First-principles data

rev-vdW-DF2 run on the reaction hfac* → CF3C(O)CC(CF3)O* + H* on Cu(111), hfac: hexafluoroacetylacetonate (remark: this method missed its lab check) finished: forward activation barrier from the adsorbed reactant = 1.15 eV
RPBE//rev-vdW-DF2 run on SiH₃SiH₂* dissociation into SiH₃* and SiH₂* on Mo(111) finished: forward activation barrier from the adsorbed reactant = 0.20 eV
r2SCAN+rVV10//rev-vdW-DF2 run on dissociation of Mo(cyclo[CCHCHCHCH])* into Mo* and cyclo[CCHCHCHCH]* on the Si-terminated Mo₃Si(110) surface (remark: the same calculation in rev-vdW-DF2 missed its lab check; a much lower path may exist) finished: forward activation barrier from the adsorbed reactant = 2.69 eV
r2SCAN+rVV10//rev-vdW-DF2 run on CH₃N(C)CH₂CN(CH)CH₃* dissociation into CH₃N(C)CH₂CNCH₃* and CH* on Ni(111) (remark: the same calculation in rev-vdW-DF2 missed its lab check) finished: forward activation barrier from the adsorbed reactant = 0.55 eV
RPBE//rev-vdW-DF2 run on reaction Ru(CH3NC(CH3)NCH2)(Me-amd)(CO)2* → Ru(Me-amd)(CO)2* + CH3NC(CH3)NCH2* on Al-terminated RuAl(100), Me-amd: N,N'-dimethylacetamidinate finished: forward activation barrier from the adsorbed reactant = 0.02 eV
r2SCAN+rVV10//rev-vdW-DF2 run on CH₂CCHC* → CHCCHC* + H* on Rh(111) (remark: the same calculation in rev-vdW-DF2 missed its lab check; the slab's lower magnetic state isn't used) finished: forward activation barrier from the adsorbed reactant = 0.70 eV
RPBE//rev-vdW-DF2 run on the reaction CHCO* → CH* + CO* on W(110) finished: forward activation barrier from the adsorbed reactant = 0.82 eV
rev-vdW-DF2 run on CN(a) → C(a) + N(a) step on an Al₃Ti(110) slab with Al termination (remark: this method missed its lab check) finished: forward activation barrier from the adsorbed reactant = 1.00 eV